* AlMe2Cl adsorbed on Si(111), with one CH3 on each top Si atom, not dissociated, surface concentration 0.87E14 cm-2: RPBE-D3//r²SCAN+rVV10 (remark: not checked against measurements; counts from the monomer, though the vapour can be largely dimers) electronic adsorption energy ΔE<sub>ads</sub>, exothermic negative -0.42 eV
* gaseous SiClI2, name: chlorodiiodosilyl radical: ωB97X-D3(BJ) silicon–chlorine distance 2.046 Å, distance from the silicon centre to a ligand iodine atom 2.412 Å, Cl-Si-I bond angle 109 °, angle between two Si–I bonds 111 °
* La-doped m-Hf<sub>0.5</sub>Zr<sub>0.5</sub>O<sub>2</sub> (P21/c), 12.5 cat% La, with 3.12% compensating O vacancies, fully relaxed, single Hf<sub>14</sub>Zr<sub>14</sub>La<sub>4</sub>O<sub>62</sub> SQS: DFT (PBEsol) (remark: not checked against measurements) energy above the polar orthorhombic phase (Pca2_1) -15.6 meV per formula unit
* interstitial H in non-crystalline In<sub>2</sub>O<sub>3</sub>: DD-PBE0 (remark: a learned potential made the glass; the activation energy is too high, to judge by measurements) std. dev. over samples of the long-range hopping barrier from the deepest site, charge +1 0.08 eV
* an O vacancy with added NH near the interface of amorphous HfO2 on amorphous In2O3, 2.0 Å into the amorphous HfO2 from interface 1: TASK (remark: one site in one model; a metastable level in HSE06; the passivant doesn't stay bonded at the defect; the same calculation in HSE06 missed its lab check) +1/0 CTL referenced to the VBM of amorphous In<sub>2</sub>O<sub>3</sub> 0.55 eV
* amorphous SiOCN network in which 11% of the atoms are hydrogen (simulation cell Si<sub>40</sub>O<sub>40</sub>N<sub>18</sub>C<sub>10</sub>H<sub>14</sub>), reaction Si-C + HF → Si-F + H-C of one molecule with one Si-C bond, at one 1.98 Å bond picked for a low transition state, with the attacked Si bonded to 2 O, 1 N and 1 C, and the leaving C to 2 H and 2 Si at angles of 97°, 109° and 140° to the bond: transition-state theory on r²SCAN+rVV10 (remark: not checked against measurements; the glass is a bond-switching model; no tunnelling or back reaction) pre-exponential factor including the ZPE term at 900 °C (log10 of the value in s⁻¹) 13.0
* reaction between adsorbed acetylacetonate and adsorbed atomic oxygen forming CH<sub>3</sub>C(O)CHC(CH<sub>2</sub>)O* and OH* on Rh(111), acac: acetylacetonate: RPBE//rev-vdW-DF2 (remark: not checked against measurements) energy change of the surface reaction, each species adsorbed on its own 0.04 eV
* beta-Si<sub>3</sub>N<sub>4</sub>, substitutional yttrium impurity at the silicon site, energetically preferred configuration in each charge state: DFT (r2SCAN) (remark: the supercell may bias an open shell's anisotropy; not checked against measurements) lowest of the three principal elastic dipole components, charge +1, Fermi level pinned to the VBM (positive = lattice dilation) 2.1 eV, intermediate principal double-force moment of the defect (elastic dipole, positive = expansive), charge +1, Fermi level at the top of the valence band 3.3 eV, maximum principal elastic dipole, charge +1, E<sub>F</sub> − E<sub>VBM</sub> = 0 (positive for expansion) 31.8 eV
* a-In-Zn-O (cation ratio In:Zn = 2:1), O atom (bonded to 4 In; to 3 In without the defect; 3.40 Å from the defect) at interstitial H (charge -1; as a hydroxyl; nearest metals Zn at 2.3 Å, Zn at 2.5 Å, In at 2.7 Å, In at 2.9 Å and In at 2.9 Å): HSE06 on r²SCAN geometries (remark: such values missed their lab check; a learned potential made the glass; it may ionize in a larger cell; metals trap two of the electrons, and in HSE06 such forms are almost never as stable as charge +1; includes a lasting rearrangement of the glass) C_Q(¹⁷O) 4.06 MHz
* substitutional O<sub>2</sub> on the Se site in freestanding single-layer 1T-HfSe<sub>2</sub>: hybrid DFT (HSE06) (remark: depends on the cell's size; the same atoms are lower as another defect; one charge is never the lowest in HSE06 (negative U); such values missed their lab check) E(0/1-) - E<sub>VBM</sub> 1.09 eV, E<sub>CBM</sub> - E(0/1-) 0.27 eV, absolute (0/-1) transition level (vacuum level = 0) -5.05 eV
* Ti at the Σ7 symmetric tilt grain boundary of bcc Mo with boundary plane (321) and tilt axis [-111], substitutional at a Mo site 2.0 Å from the GB plane, one solute per 0.93 nm²: DFT (r2SCAN) (remark: this method missed its lab check) energy of the segregated solute minus that of the solute on a substitutional site in bulk Mo 0.18 eV
* SiH2I2 adsorbed on α-cristobalite SiO2(101) with 4.9 Si-CH3 per nm², coverage 0.61 per nm², intact: r²SCAN+rVV10 (remark: not checked against measurements) electronic adsorption energy ΔE<sub>ads</sub>, exothermic negative -0.38 eV
* gaseous C4H9F3Si (SMILES C[Si](C)(C)C(F)(F)F), from the crystal with space group P21/m, 2 formula units per primitive cell: rev-vdW-DF2 permanent dipole moment 3.29 D, lowest vibrational frequency in the harmonic approximation 40 cm⁻¹, d<sub>avg</sub>(Si–C) 1.889 Å
* 1T-HfS2 in P-3m1, interstitial C: r²SCAN+rVV10 (remark: the spin is unsure; a lower state may be missing) m<sub>loc</sub>(C), q = -1, PAW-sphere projection 0.19 μB
* the reaction Sc(Me-amd)(Cp)* → Sc(Me-amd)* + (Cp)* on Al/Sc-terminated Al3Sc(111), Me-amd: N,N'-dimethylacetamidinate: rev-vdW-DF2 (remark: this method missed its lab check; DFT didn't follow the whole path) intrinsic activation energy of the surface step, from the adsorbed reactant 1.42 eV
* amorphous Al<sub>2</sub>O<sub>3</sub> bearing 7.2 OH groups per square nanometer, Cl atom (bonded to W; one of 4 alike) of intact adsorbed WOCl4, at a coverage of 0.90/nm²: r²SCAN on r²SCAN+rVV10 geometries (remark: one small patch, and a learned potential made the glass; the surface is metastable, as it has a lower form; a bond of the surface opens) net Bader charge of the chlorine atom in the ground state -0.51 e, final-state Bader charge of Cl, including the core-hole charge 0.09 e, number of electrons gained by the adsorbate on core-hole formation from Bader analysis, which overestimates the charge transfer 0.10
* SiI2N(C(CH3)(NCH3))(CH3) adsorbed on Co/Si-terminated CoSi2(110): rev-vdW-DF2 (remark: some starts fell apart, so it may be short-lived) minimum adsorbate–surface N–Si distance 1.91 Å, minimum adsorbate–surface Si–Co distance 2.17 Å, shortest Si_ads–Si_surf distance 2.83 Å, minimum adsorbate–surface I–Co distance 2.67 Å, maximum C-N bond length within the adsorbate 1.47 Å, d_C–C of the adsorbed species 1.50 Å
* gas-phase dissociation Te(NMe2)(OH) → Te(OH) + NMe2: r²SCAN-D4//ωB97X-D3(BJ) (remark: not checked against measurements) ΔE<sub>diss</sub>(0 K) 1.77 eV
* pristine (010) facet of Pnma NiSi (smallest lattice constant b), surface Ni atom (bonded to 4 Si, and to 2 C of the adsorbate; 0.2 Å above the adsorbate-free surface's top heavy atom) beside intact adsorbed MgCp2, at a coverage of 0.89/nm²: RPBE ΔSCF on r²SCAN+rVV10 geometries (remark: its lab check passed, but had no case like this; the thin slab distorts; the surface is metastable, as it has a lower form; partly dissociated, with a bond stretched by over 18%; its calibration, in a metal, may not carry over; at best metastable, as a reacted form is lower) Ni 2p3/2 binding energy (referenced to the Fermi level, calibrated to one measured line) 853.01 eV
* gaseous RuOF3, 10 Pa in N<sub>2</sub> carrier gas at 100 Pa: unimolecular rate theory on CCSD(T)//PBE0-D3(BJ) (remark: the same calculation in ωB97M-V missed its lab check on main-group rates; a ground state's spin is unsure) log10 of an upper bound on the total one-step unimolecular decomposition rate in s⁻¹ at 100 °C -22.5, log10 of an upper bound on the total one-step unimolecular decomposition rate in s⁻¹ at 200 °C -14.8, log10 of an upper bound on the total one-step unimolecular decomposition rate in s⁻¹ at 300 °C -9.9, log10 of an upper bound on the total one-step unimolecular decomposition rate in s⁻¹ at 400 °C -6.6, temperature for an upper-limit total one-step unimolecular decomposition rate of 0.01 s⁻¹ 625 °C
* free-standing (001) slab of polar orthorhombic (Pca21) Hf<sub>0.5</sub>Zr<sub>0.5</sub>O<sub>2</sub> with 12 cation layers, P<sub>s</sub> along c, interleaved Hf and Zr atomic layers, H⁺(ads) on the negative surface and OH⁻(ads) on the positive, 1 each per 26 Å² cell: one-shot HSE06 on r²SCAN+rVV10 orbitals and geometries (remark: not checked against measurements; sensitive to the arrangement of H; the k-mesh can miss a band edge) χ (bulk CBM, P⁺ surface) 1.96 eV, electron affinity from the bulk CBM at the negative polar surface 1.34 eV
* the gas-phase reaction B(OtBu)3 + HF → BF(OtBu)2 + tBuOH: ωB97M-V//PBE0-D3(BJ) (remark: not checked against measurements) 298 K reaction enthalpy -18.2 kJ mol⁻¹, reaction Gibbs free energy at 298 K and 1 bar -35 kJ mol⁻¹, reaction Gibbs free energy at 500 K and 1 bar -48 kJ mol⁻¹, reaction Gibbs free energy at 700 K and 1 bar -61 kJ mol⁻¹
* α-Ge, interstitial molybdenum atom: DD-RSH-CAM (remark: an unsure finite-size correction; a lower state may be missing; spin-orbit coupling matters here, and is left out; less sure for a partly filled d or f shell; this method missed its lab check) E(1+/0) - E<sub>VBM</sub> 0.32 eV, E<sub>CBM</sub> - E(1+/0) 0.40 eV
* BH + H channel of gas-phase BH<sub>2</sub> dissociation: ωB97M-V//ωB97X-D3(BJ) (remark: not checked against measurements) ΔE<sub>diss</sub>(0 K) 3.46 eV
* layered hexagonal ZnO doped with 50 cat% Be, held flat, fully relaxed, single Zn<sub>24</sub>Be<sub>24</sub>O<sub>48</sub> SQS: DFT (PBEsol) (remark: not checked against measurements) ΔE relative to wurtzite 219.9 meV per formula unit
* bare monoclinic HfO2(001), ordered monolayer of the thiol C6H6S (R-SH → RS* + H*, R = phenyl, H* on a surface anion), 2.53 molecules per nm², 2 per cell: BEEF-vdW on rev-vdW-DF2 geometries (remark: this kind of calculation missed its lab check; such changes were mostly too negative; includes a rearrangement of the surface) Φ<sub>coated</sub> − Φ<sub>uncoated</sub> (step in E<sub>vac</sub> at zero band bending) -0.62 eV
* rhombohedral YOF, substitutional tin impurity at the yttrium site: DFT (r2SCAN) minimum Sn–O interatomic distance in charge state +1 2.00 Å, off-centre displacement of the Sn atom at charge +1 0.15 Å
* intermediate of the gas-phase reaction Al(CH3)3 + Si(OH)3(Si(OH)3) → Al(Si(OH)3)(CH3)2 + Si(OH)3(CH3), singlet, whose only reacting bonds are the old Si-Si and the new Si-C; second reactant: a molecular model of an oxygen vacancy, which is an Si-Si bond; surface modeled: silica: r²SCAN-D4//ωB97X-D3(BJ) (remark: not checked against measurements) relative enthalpy at 298 K (vs. separated reactants) -86.4 kJ mol⁻¹
* amorphous InGaZnO<sub>4</sub> with 6.9 OH groups per square nanometer, reaction O-InCl2* + H2O → O-InCl(OH)* + HCl (co-reactant's ligand exchange; following O-H* + InCl3 → O-InCl2* + HCl; the grafted In is bonded to three O of the surface), periodic surface cell, 1.16 nm²: RPBE//r²SCAN+rVV10 (remark: r2SCAN+rVV10 missed its lab check on barriers; a higher saddle may lie on the way; a lower path may exist; no saddle was found; one patch of a glass that a learned potential made) E<sub>a</sub> (relative to the adsorbed state) 0.87 eV
* Au in Fm-3m, No. 225, [110] tensile deformation with full transverse and shear relaxation: DFT (PBEsol) (remark: so low a stress is rough, and there may be a later peak) true stress σ at a tensile strain of 7.5% 1.26 GPa, true stress σ at a tensile strain of 10% 1.01 GPa
* N in place of O at the 180° domain wall on (010) in polar orthorhombic (Pca21) HfO2, with the tetragonal pattern kept and the polar layers in register, charge -1, defect at (0.25, 0.75, 0.25) of the non-polar parent's cell, 3-fold O site, one defect per 106 Å² of wall, wall moving with oxygen staying in its cation tetrahedron: PBEsol on r²SCAN+rVV10 geometries (remark: not checked against measurements; uncorrected for its images' field, which can attract the wall) domain-wall step barrier through the defect, easier direction 0.196 eV, activation energy for the domain wall to step through the defect (harder direction) 0.196 eV, maximum cumulative energy rise as the domain wall passes the defect, easier direction 0.603 eV, overall migration barrier of the domain wall past the defect in the harder direction 0.606 eV
* SiC in F-43m, No. 216, intrinsic stacking fault (ISF) on (111), free-hole density of 2×10²⁰ /cm³: LDA on r²SCAN geometries (remark: not checked against measurements) fault energy per unit area -3.0 mJ/m²